Simulation summary

crystal	space group	system	method	result
Ge7Si9	Pm	ε_biax = -1.2% in the (010) plane	Tersoff (force field)	volume per atom 20.7 Å³/atom
Ge2NbSi2Ti3	Pmm2	ε_biax = +0.8% in the (001) plane	r2SCAN	a 2.961 Å; b 8.499 Å; c 5.046 Å; ρ 5.726 g/cm³; average nearest-neighbor distance 2.702 Å; shortest bond length from Si to its first coordination sphere 2.687 Å